Simulation summary

formula; symmetry; system; method; result
HfZr3CN3; Pm-3m; -; r2SCAN; D(E) averaged from about 0.4 eV below to about 0.4 eV above EF 0.296 states/eV per atom
Mn2Ge; P63/mmc; Sb substituting for Ge, 1 in 12; r2SCAN; "D(E) averaged from about 0.4 eV below to about 0.4 eV above EF 0.555 states/eV per atom; spin polarization near the Fermi level -25.52 %; total magnetization of the cell 78.13 Bohr magnetons; maximum spin magnetic moment on a single atom 3.511 Bohr magnetons"